r2SCAN+rVV10 predicts that the reaction Nb-O + CH3OH → Nb-OCH3 + H-O of one molecule with one Nb-O bond in amorphous Nb2O5 (at one 2.05 Å bond picked for a low transition state, with the attacked Nb bonded to 6 O, and the leaving O to 2 Nb at an angle of 135° to the bond) (remark: a learned potential made the glass; the attacked bond doesn't fully break) has a calculated gap of the cell at Γ (at the transition state) of 3.04 eV and a calculated gap of the cell at Γ (in the product) of 2.80 eV.